First-principles data

Calculations on InGa4N5 (R3m) with DFT-PBEsol yield a hole mass (harmonic mean over directions) of 0.427 m_e.

With DFT-r2SCAN, we obtain for nitratine (NaNO3) (R-3c) (remark: doubtful) a hole mass (harmonic mean over directions) of 6.869 m_e.

With DFT-PBE, we obtain for Al₂PAs (P3m1) (+3% strain applied along the [0001] axis) a hole mass (harmonic mean over directions) of 0.351 m_e.

Calculations on CdZn₄S₅ (I-4m2) with PBE+D4 yield a hole mass (harmonic mean over directions) of 0.354 m_e.

With DFT (LDA), we obtain for bismuth titanate (C2/m) (+1.6% equibiaxial strain in (001)) a hole mass (harmonic mean over directions) of 1.734 m_e.

Calculations on Ge3Si2 (R3m) (-0.8% biaxial strain in the (0001) plane) with DFT-PBE yield a hole mass (harmonic mean over directions) of 0.099 m_e, an energy relative to the unstrained cell of 1.721 meV/atom and a mean in-plane stress, positive in tension of -1.466 GPa.

With DFT (LDA), we obtain for tetragonal perovskite potassium niobate (-2.25% strain applied along the [110] axis) (remark: doubtful) a hole mass (harmonic mean over directions) of 1.470 m_e.

Calculations on WMoSSe3 (Cm) (-2.4% biaxial strain in the (100) plane) with optB88-vdW (remark: doubtful) yield a hole mass (harmonic mean over directions) of 0.990 m_e.

Calculations on α-sodium disulfide (+2% strain applied along the [11-20] axis) with DFT-PBE yield a hole mass (harmonic mean over directions) of 1.012 m_e.

With DFT-PBE, we obtain for zinc silicon nitride (P2₁/c) (-1.5% equibiaxial strain in (001)) (remark: doubtful) a hole mass (harmonic mean over directions) of 1.807 m_e.

Calculations on ScLuTa2O8 (P2) with DFT-PBE (remark: doubtful) yield a hole mass (harmonic mean over directions) of 2.829 m_e.

With DFT-PBE, we obtain for Ag2TaNbO6 (R3) a hole mass (harmonic mean over directions) of 2.139 m_e.

Calculations on Mg₂Be₂TeSe₃ (R3m) with DFT-PBE yield a hole mass (harmonic mean over directions) of 0.438 m_e.

With optB88-vdW, we obtain for K₂TaNbO₆ (P4mm) (-0.75% strain applied along the [100] axis) a hole mass (harmonic mean over directions) of 1.481 m_e.

With DFT-PBEsol, we obtain for Pb2NiMoO6 (Fm-3m) (remark: doubtful) a hole mass (harmonic mean over directions) of 0.704 m_e.

With DFT (LDA), we obtain for BaPbHf₂O₆ (I4mm) a hole mass (harmonic mean over directions) of 1.038 m_e.

Calculations on Pb2HfTiO6 (P4mm) with PBE+U yield a hole mass (harmonic mean over directions) of 0.578 m_e and an energy relative to the P4/mmm structure of -25.87 meV/atom.

Calculations on sodium carbonate (C2/m) (+3% equibiaxial strain in (010)) with PBE+D3(BJ) (remark: doubtful) yield a hole mass (harmonic mean over directions) of 3.007 m_e.

Calculations on GeSi₂N₄ (Pm) (+2% equibiaxial strain in (001)) with DFT-PBE yield a hole mass (harmonic mean over directions) of 1.141 m_e and a mean in-plane stress, positive in tension of 7.681 GPa.

With revPBE, we obtain for magnesium tin nitride (P-4m2) (remark: doubtful) a hole mass (harmonic mean over directions) of 0.350 m_e.

With GLLB-SC, we obtain for Sr₃CdF₈ (Pm-3m) a hole mass (harmonic mean over directions) of 3.751 m_e.

Calculations on PbSi₃C₄ (P3m1) with GFN1-xTB (tight binding) yield a hole mass (harmonic mean over directions) of 1.504 m_e, a shear modulus (Hill average) of 108.5 GPa, a Young's modulus (Hill average) of 269.6 GPa, an elastic constant C11 of 336.7 GPa and an elastic constant C12 of 109.0 GPa.

With r²SCAN+rVV10, we obtain for WMo₃S₆Se₂ (Cm) (P = 2 GPa) a hole mass (harmonic mean over directions) of 0.701 m_e.

Calculations on ZrMoO5 (I4mm) (at 8 GPa) with DFT-PBEsol (remark: doubtful) yield a hole mass (harmonic mean over directions) of 1.577 m_e.